* low-density a-InGaZnO$_{4}$ (ρ = 5.53 g/cm³), O atom (neighbours Ga at 1.83 Å (which has 4 O), Ga at 1.86 Å (4 O), In at 2.25 Å (6 O)), non-defective cell, melt-quench realization 5, spectrum broadened by 1 eV, photon energies calibrated using the experimental ZnO peak: r2SCAN with half a core hole (remark: such values missed their lab check; a learned potential made the glass) leading-edge position of the O K-edge XAS at σ$_{abs}$ = 0.25 Mb 532.54 eV, center of gravity of the O K-edge absorption from 528 to 548 eV 539.11 eV, oxygen K-edge absorption peak energy (1st of 4 peaks) 535.6 eV, hν at the 2nd of 4 O K-edge absorption maxima 539.0 eV, O K-edge absorption peak energy (3rd of 4 peaks) 541.6 eV, X-ray absorption peak energy E$_{p}$ (O K edge, 4th of 4 peaks) 544.2 eV
* a-In–Ga–Zn–O with cation ratio In:Ga:Zn = 3:2:1, O atom (neighbours Ga at 1.85 Å (which has 4 O), Zn at 1.86 Å (4 O), In at 2.06 Å (5 O); 2.32 Å from the defect) at an O vacancy (charge +2; the missing O was bonded to 1 In, 2 Ga and 1 Zn; nearest metals In at 2.3 Å, Zn at 2.4 Å, Ga at 2.6 Å, Ga at 2.7 Å and Ga at 3.1 Å), broadened by 1 eV, energy scale aligned to the experimental peak of ZnO: LAK with a full core hole on r2SCAN geometries (remark: such values missed their lab check; a learned potential made the glass) leading-edge position of the O K-edge XAS at σ$_{abs}$ = 0.25 Mb 532.15 eV, center of gravity of the O K-edge absorption from 528 to 548 eV 538.54 eV, oxygen K-edge absorption peak energy (1st of 2 peaks) 535.7 eV, hν at the 2nd of 2 O K-edge absorption maxima 537.1 eV